near-interfacial nitrogen vacancy in the SiO2/GaN(1-100) system (6.2 Å from interface 2 on the GaN side, site with 4 Ga neighbors) was studied in HSE06 (remark: one site in one model; this method missed its lab check), where its isotropic part of the 69Ga hyperfine tensor at the atom with the largest spin, charge state +2 equals 80.6 MHz. Within transition-state theory on ωB97M-V//r2SCAN+rVV10, the reaction O-H* + HfI4 → O-HfI3* + HI at a full inhibitor layer of butylphosphonic acid (bound by BuPO3H2 + OH* → PC4H10O3* + H2O; 3.3 per nm²) on non-crystalline HfO2 with 6.7 surface OH groups per square nanometer (A = 1.19 nm², P = 10 Pa) (remark: not checked against measurements; from a constrained structure, not a true saddle; one patch of a glass that a learned potential made; the true top may be higher; with estimated vibrations) is found to have a log10 of the net turnover frequency in s⁻¹ at 150 °C, neglecting competing reactions of -5.5, a log10 of the net turnover frequency in s⁻¹ at 250 °C, neglecting competing reactions of -4.9 and a log10 of the net turnover frequency in s⁻¹ at 350 °C, neglecting competing reactions of -4.4. Within HSE06, Li at the Zn position paired with Hf at the In position in InGaZnO4 (IGZO) (P2/m, #10) (cations ordered, energetically most favourable configuration at each charge) (remark: not checked against measurements) is found to have a relaxation volume of the defect with charge +1, electron chemical potential at the VBM of -0.9 Å^3 and a defect relaxation volume in charge state +1 at EF = E_CBM of 2.8 Å^3. the gas-phase ion-pair formation e⁻ + CF3OH → CF2OH⁺ + F⁻ + e⁻ (parent molecule: trifluoromethanol) was studied in B2GP-PLYP-D3(BJ)//ωB97X-D3(BJ) (remark: not checked against measurements), where its thermodynamic threshold energy at 0 K equals 9.79 eV. Within HSE06-D3//r2SCAN+rVV10, Ta(NMe2)5 adsorbed on bare β-Ga2O3(010) (coverage 0.73 per nm², reacted: split into TaC8H24N4 (on Ga and O) and C2H6N (on Ga), 1 Ta-N bond opened) (remark: not checked against measurements; the surface is metastable, as it has a lower form; other products may be lower) is found to have an E_ads for reactive adsorption from the gas phase (negative if exothermic) of -5.58 eV. Within PBEsol on HSE06 geometries, Sb at the N position in wurtzite gallium nitride (P6_3mc, #186) (charge +1, spin 1/2, about C1 symmetry, nucleus: Sb with 4 Ga at 2.40 to 2.48 Å, part of the defect and with the most spin) is found to have a CQ(¹²¹Sb) of -609 MHz and a Voronoi spin population of the atom of 0.328 electrons. Within B2GP-PLYP-D3(BJ)//ωB97X-D3(BJ), the gas-phase dissociative ionization e⁻ + MoF2(OH) → MoF2⁺ + OH + 2 e⁻ (remark: not checked against measurements) is found to have a thermodynamic threshold energy at 0 K of 13.21 eV. A vacancy of O next to a vacancy of O in alpha-Al2O3 (R-3c) (charge -1, spin 1/2, about Ci symmetry, nucleus: O with 4 Al at 1.85 to 2.01 Å, 3.2 Å from the atom with the most spin, mean of 2 alike) was studied in r2SCAN on HSE06 geometries (remark: in a test radical the isotropic part was over 25% off the all-electron value), where its isotropic ¹⁷O hyperfine constant A_iso equals -32.8 MHz and its ¹⁷O anisotropic hfi parameter (A∥ − a)/2 equals -3.44 MHz.